{"compound": "C₂H₅* → C₂H₄* + H* on Co/Si-terminated CoSi(100)", "method": "optB88-vdW//rev-vdW-DF2", "remark": "the same calculation in rev-vdW-DF2 missed its lab check", "forward activation barrier from the adsorbed reactant [eV]": 0.75}
{"compound": "corundum (aluminum(III) oxide)", "system": "V_{Al}, charge state -3", "method": "r2SCAN", "remark": "such values missed their lab check", "initial-state O 1s core-level binding-energy shift relative to the perfect crystal, averaged over 6 atoms 1.9 Å from the defect center [eV]": -1.19, "initial-state O 1s core-level binding-energy shift relative to the perfect crystal, averaged over 6 atoms 3.7 Å from the defect center [eV]": -2.20}
{"compound": "pristine iridium (111) substrate", "system": "surface Ir atom (bonded to 9 Ir, and to C of the adsorbate; 0.1 Å above the adsorbate-free surface's top heavy atom; one of 2 alike) beside intact adsorbed C2H4, 0.98 nm⁻² coverage", "method": "RPBE ΔSCF on r2SCAN+rVV10 geometries", "E_B(Ir 4f7/2) (E_F = 0, calibrated to one experimental line) [eV]": 60.44, "XPS chemical shift of Ir 4f7/2 from the substrate component [eV]": -0.36}
{"compound": "InGaZnO₄ (amorphous, quench rate = 270 K/ps)", "system": "O atom (bonded to 1 In, 1 Ga and 1 Zn; 2.61 Å from the defect) at an O vacancy holding one H (charge +1; as H on metal; the missing O was bonded to 1 In, 1 Ga and 1 Zn; nearest metals Ga at 1.8 Å, Zn at 1.9 Å, In at 2.2 Å, Zn at 3.2 Å and Ga at 3.2 Å)", "method": "r2SCAN", "remark": "not checked against measurements; a learned potential made the glass; without the cell's charged background, about 0.2 eV higher per unit of positive charge; with the core hole its sign may differ", "O 1s binding energy shift in the initial-state approximation, relative to the O mean in the pristine film [eV]": -0.10, "initial-state chemical shift of the O 1s XPS binding energy from the same atom's defect-free value [eV]": 0.44}
{"compound": "O adsorbed on clean Ge(100)-p(2×2) with tilted dimers, 0.8 atoms/nm²", "system": "removal of one surface atom as Ge(g), 1.28 nm² surface cell", "method": "HSE06//r2SCAN+rVV10", "remark": "not checked against measurements; a rebuilt layer, which a real surface needn't reach; an upper bound", "energy of removal at the most favourable site found, using surface ligands where any are needed [eV]": 4.01}
{"compound": "TiSi2", "space_group": "Fddd", "system": "C54 structure, axes b < a < c, in tension along [110], other stresses relaxed", "method": "RPBE", "true tensile stress σ at ε = 15% [GPa]": 21.3, "true tensile stress σ at ε = 15.8% [GPa]": 21.4, "true tensile stress σ at ε = 16.2% [GPa]": 21.3, "true tensile stress σ at ε = 16.9% [GPa]": 20.9, "true tensile stress σ at ε = 17.5% [GPa]": 20.2}
{"compound": "hydroxylated m-ZrO₂(-111) with 4.5 × 10¹⁴ bridging OH/cm²", "system": "reaction O-[C3H9Si]* + HfCl4 → O-HfCl3* + [C3H9Si]Cl at a full inhibitor layer of (dimethylamino)trimethylsilane (bound by SiMe3(NMe2) + H* → SiC3H9* + C2H7N; 3.0 per nm²), less one molecule per cell,, 1.33 nm² supercell", "method": "r2SCAN+rVV10", "remark": "not checked against measurements", "transition-state energy referenced to the reactants at infinite separation [eV]": -0.94, "activation energy from the adsorbed state [eV]": 1.33, "ΔE_r for forming the adsorbed products from the non-interacting reactants [eV]": -2.44, "reaction energy including product desorption, relative to the separated reactants [eV]": -1.59}
{"compound": "a 4-atom Mo cluster on W(110)", "system": "lowest form found, unreacted with the surface", "method": "RPBE", "remark": "the same calculation in r2SCAN+rVV10 missed its lab check", "E_b/n relative to isolated adatoms (positive = attractive) [eV]": 0.22, "adatom detachment energy (one atom, final state an isolated adatom) [eV]": 0.50, "energy per atom relative to the bulk metal [eV]": 0.38, "average binding energy per atom of the supported cluster, free-atom reference (positive = bound) [eV]": 5.27, "fragmentation energy, N → 2 + 2 atoms, both fragments adsorbed [eV]": 0.61}
{"compound": "elemental rhodium (Rh)", "system": "Nb–vacancy pair moving on the Rh sublattice, path: the lowest for long-range travel", "method": "r2SCAN", "E_mig [eV]": 1.90}
{"compound": "adsorbed H atom on the Si-terminated CoSi₂(111) surface precovered with 6.3 CH₂CHCH₂/nm²", "system": "surface cell area 1.12 nm²", "method": "r2SCAN+rVV10//rev-vdW-DF2", "remark": "the same calculation in rev-vdW-DF2 missed its lab check on clean surfaces; the surface itself rearranges; the search may have missed a lower arrangement of the layer", "energy of formation from H₂(g) [eV]": -0.34, "adsorption energy relative to that on the clean surface (positive = destabilized) [eV]": 0.16}
{"compound": "gaseous N2H2", "system": "name: diazene", "method": "ωB97X-D3(BJ)", "Hirshfeld group charge of each NH [e]": 0.00}
{"compound": "Co at the Σ7 (0001) twist grain boundary in hcp Ru", "system": "one solute atom per 1.33 nm²", "method": "r2SCAN", "remark": "not checked against measurements", "E(solute at its most stable site on either fracture surface) − E(solute on a substitutional site in bulk Ru) [eV]": -0.41}
{"compound": "amorphous Ga-Zn oxide (Ga:Zn = 1:5)", "system": "O atom (bonded to 1 Ga and 3 Zn; 3.43 Å from the defect) at interstitial H (charge +1; as a hydroxyl; nearest metals Ga at 2.3 Å, Zn at 2.6 Å, Ga at 2.7 Å, Zn at 2.9 Å and Zn at 3.1 Å)", "method": "HSE06 on r2SCAN geometries", "remark": "such values missed their lab check; a learned potential made the glass", "NQCC C_Q for ¹⁷O [MHz]": -2.63}
{"compound": "amorphous 2:2:1 indium-gallium-zinc oxide", "system": "Zn atom (bonded to 4 O at 1.95 to 2.01 Å), no defects, quench #5", "method": "LAK on r2SCAN geometries", "remark": "such values missed their lab check; a learned potential made the glass", "⁶⁷Zn quadrupolar coupling constant C_Q [MHz]": 19.4}
{"compound": "rock salt ZnO with Mg on 16.7% of the cation sites", "system": "stress-free, one quasi-random Zn40Mg8O48 cell", "method": "r2SCAN+rVV10", "remark": "this method missed its lab check", "total energy difference with respect to the wurtzite phase [meV per formula unit]": 84.4}
{"compound": "a-Si₂N₂O", "system": "one He atom", "method": "transition-state theory on r2SCAN on r2SCAN+rVV10 geometries", "remark": "not checked against measurements; a learned potential made the glass; uncertain by an order of magnitude or more; a real film may be far more permeable", "log₁₀[P/(mol m⁻¹ s⁻¹ Pa⁻¹)] for the dilute gas at 25 °C, 5-cell median": -30.6, "log₁₀[P/(mol m⁻¹ s⁻¹ Pa⁻¹)] for the dilute gas at 200 °C, 5-cell median": -24.1, "log₁₀[P/(mol m⁻¹ s⁻¹ Pa⁻¹)] for the dilute gas at 400 °C, 5-cell median": -20.9, "log₁₀[P/(mol m⁻¹ s⁻¹ Pa⁻¹)] for the dilute gas at 900 °C, 5-cell median": -17.7}
{"compound": "amorphous In-Ga-Zn oxide (In:Ga:Zn = 3:1:1)", "system": "In atom (bonded to 5 O; 2.69 Å from the defect) at an O vacancy holding two H (charge 0; as two H on metals; the missing O was bonded to 3 In and 1 Ga; nearest metals Ga at 1.8 Å, In at 2.3 Å, In at 2.7 Å, In at 2.7 Å and In at 3.4 Å)", "method": "HSE06 on r2SCAN geometries", "remark": "such values missed their lab check, which had only other elements; a learned potential made the glass; the sign means little, as η is near 1", "nuclear quadrupole interaction constant C_Q(¹¹⁵In) [MHz]": -392}
{"compound": "gas-phase dissociative electron attachment e⁻ + Nb(OMe) → Nb⁻ + OCH3", "method": "r2SCAN-D4//ωB97X-D3(BJ)", "remark": "not checked against measurements; an atom's spin-orbit lowering may be too small", "thermodynamic energy threshold E_thr at 0 K [eV]": 3.61}
{"compound": "m-hafnium(IV) oxide", "system": "Ruᵢ, spin magnetic moments of 2 and 1 μB in charge states +4 and +3, respectively", "method": "HISS", "remark": "an unsure charge correction; such values missed their lab check", "vertical emission energy for radiative electron capture at charge state +4 [eV]": 4.23, "vertical defect-to-conduction-band transition energy, initial charge +3 [eV]": 6.27}
{"compound": "Si–H bond cleavage in Si(OH)₃-H by HF₂⁻ in aqueous solution", "system": "3 added explicit waters, c(etchant) = 1 mol/L, along the associative path", "method": "ωB97M-V/SMD//B3LYP-D4", "remark": "this method missed its lab check", "ΔG(separated reactants → reactant complex) at 25 °C [kJ mol⁻¹]": 5.0, "Gibbs free energy of the first transition state (Si-F bond formation and H transfer) relative to the separated reactants at 25 °C [kJ mol⁻¹]": 41.9, "ΔG(INT) vs. separated reactants (adduct, 25 °C) [kJ mol⁻¹]": 24.0, "ΔG(TS2, Si–H cleavage + H transfer) vs. separated reactants at 25 °C [kJ mol⁻¹]": 56.1, "G_rel of the product complex (25 °C, reference: infinitely separated reactants) [kJ mol⁻¹]": -88.8}
{"compound": "(101) surface of α-cristobalite SiO₂ with a single-silanol density of 4.9 nm⁻²", "system": "Cl atom (bonded to Al; accepting an H bond from O) of intact adsorbed AlCl, 0.61 nm⁻² coverage", "method": "r2SCAN ΔSCF on r2SCAN+rVV10 geometries", "remark": "its lab check passed, but had no case like this; at best metastable, as a reacted form is lower", "Cl 2p3/2 core-electron binding energy (CEBE) from the adsorbate-free substrate's vacuum level on a scale anchored to one measured line [eV]": 204.12}
{"compound": "WAl4", "space_group": "Cm", "system": "r2SCAN structure, axes c < a < b", "method": "r2SCAN", "mean Fermi velocity v_F [×10⁵ m/s]": 3.55}
{"compound": "SiClCH₃* → CH₃* + SiCl* on Ni/Si-terminated NiSi(111)", "method": "harmonic transition-state theory on optB88-vdW//rev-vdW-DF2", "remark": "the same calculation in rev-vdW-DF2 missed its lab check on barriers", "200 °C forward rate constant, log10(k/s⁻¹)": -0.3, "300 °C forward rate constant, log10(k/s⁻¹)": 1.9, "400 °C forward rate constant, log10(k/s⁻¹)": 3.5, "log10 of the reverse rate constant in s⁻¹ at 300 °C, per site at unit coverages": -3.9}
{"compound": "zinc-blende SiGe", "space_group": "F-43m", "system": "B on Ge's site next to a vacancy of Si, an ordered alloy, charge -1, spin 1, about C3v symmetry, nucleus: Si with 4 Ge at 2.40 to 2.41 Å, 6.2 Å from the atom with the most spin, mean of 6 alike", "method": "DD-PBE0 on HSE06 geometries", "remark": "the ground state is unsure; the isotropic part lacks core polarization", "²⁹Si isotropic hyperfine coupling constant [MHz]": -5.21, "²⁹Si anisotropic hyperfine parameter b (with A∥ = a + 2b) [MHz]": -1.19}
{"compound": "amorphous 5:1:6 indium-gallium-zinc oxide", "system": "O atom (bonded to 2 In, 1 Ga and 1 Zn; 2.98 Å from the defect) at an O vacancy (charge +2; the missing O was bonded to 2 In and 2 Zn; nearest metals Zn at 1.9 Å, In at 2.2 Å, In at 2.3 Å, Zn at 2.6 Å and Ga at 3.2 Å)", "method": "r2SCAN", "remark": "such values missed their lab check; a learned potential made the glass", "NQCC C_Q for ¹⁷O [MHz]": 3.60, "η (EFG)": 0.27}
{"compound": "the reaction CHC* → C2* + H* on Ni-terminated δ-Ni2Si(100) (axes b < a < c)", "method": "harmonic transition-state theory on RPBE//rev-vdW-DF2", "200 °C forward rate constant, log10(k/s⁻¹)": 3.3, "300 °C forward rate constant, log10(k/s⁻¹)": 4.9, "400 °C forward rate constant, log10(k/s⁻¹)": 6.0, "log10 of the reverse rate constant in s⁻¹ at 300 °C, per site at unit coverages": 7.9}
{"compound": "Ti/1H-MoS₂ monolayer with one upper-face S monovacancy (one Ti atom, no substrate)", "method": "HSE06+rVV10 on r2SCAN+rVV10 geometries", "remark": "not checked against measurements; the top is a crossing of two electronic states; assumes that the spin changes freely", "through-sheet diffusion barrier from above, starting at the landing site [eV]": 4.68, "through-layer migration barrier for an atom landing on the lower face, relative to its landing site [eV]": 2.97}
{"compound": "Si(100)-(2×1), with one H on each dimer atom", "system": "reaction Si-H* + MoOF4 → Si-F* + MoHOF3, 1.18 nm² cell", "method": "rev-vdW-DF2//r2SCAN+rVV10", "remark": "r2SCAN+rVV10 missed its lab check on barriers; an electron probably moves on adsorption", "activation energy from the adsorbed state [eV]": 0.81}
{"compound": "zinc-blende GaAs", "space_group": "F-43m", "system": "O on As's site next to a vacancy of Ga, charge -1, spin 1/2, about Cs symmetry, nucleus: As with 4 Ga at 2.45 to 2.50 Å, 4.17 Å from the atom with the most spin, mean of 2 alike", "method": "HSE06", "⁷⁵As nuclear quadrupole coupling constant [MHz]": 15.6, "quadrupole asymmetry parameter": 0.58, "Voronoi spin population of the atom [electrons]": 0.039, "N_s↑ − N_s↓ in the atom's PAW sphere [electrons]": 0.001, "N_p↑ − N_p↓ in the atom's PAW sphere [electrons]": 0.023}
{"compound": "the reaction Mo(N(CH3)2)2* → Mo(CH3NCH2)(N(CH3)2)* + H* on Si-terminated Mo3Si(110)", "method": "harmonic transition-state theory on rev-vdW-DF2", "remark": "this method missed its lab check on barriers; the barrier may be too low, as DFT didn't follow the whole path", "200 °C forward rate constant, log10(k/s⁻¹)": 4.3, "300 °C forward rate constant, log10(k/s⁻¹)": 5.9, "400 °C forward rate constant, log10(k/s⁻¹)": 7.0, "log10 of the reverse rate constant in s⁻¹ at 300 °C, per site at unit coverages": 7.0}
{"compound": "the reaction WOCl4* → WCl4* + O* on Si-terminated tetragonal WSi2(112)", "method": "RPBE//rev-vdW-DF2", "remark": "the surface itself rearranges; a lower path, on which other bonds change too, may exist; a reactant or product has no intact minimum", "forward activation barrier from the adsorbed reactant [eV]": 1.24, "E_a,app (from the gas-phase reactant) [eV]": 0.41}
{"compound": "gas-phase dissociative ionization e⁻ + WO2(OH)(OtBu) → WO2(OH) + OtBu⁺ (rearranged) + 2 e⁻", "method": "r2SCAN-D4//ωB97X-D3(BJ)", "remark": "not checked against measurements", "thermodynamic energy threshold E_thr at 0 K [eV]": 10.72}